Simulation summary

A vacancy on the Ag sublattice in La3AgSiS7 in P6_3 was studied in DD-RSH-CAM, where its trap level Et − Ev (2+/+) equals 0.15 eV, its trap depth Ec − Et (2+/+) equals 2.94 eV, its trap level Et − Ev (+/0) equals 0.61 eV, its donor ionization energy (+/0) equals 2.48 eV, its acceptor ionization energy (0/−) equals 0.94 eV and its trap depth Ec − Et (0/−) equals 2.15 eV. The (10-10) surface of Y3CuSnS7 in P63 (ending in S over S and Y, from the bulk band edges) was studied in DFT-HSE06, where its ionization energy equals 6.20 eV.